Computed values

At the r2SCAN+rVV10 level, Tb-substituted polar orthorhombic ZrO2 with Tb on 18.8% of cation sites and 4.69% of the O sites vacant to compensate it (cell and ions relaxed to zero stress, single Zr26Tb6O61 SQS cell) (remark: the polar phase is strongly distorted; a more distorted form of the stress-free polar phase is lower) shows a mean Born effective charge of Tb of 3.98 e, a mean Born effective charge of Zr of 5.30 e and a mean Born effective charge of O of -2.65 e.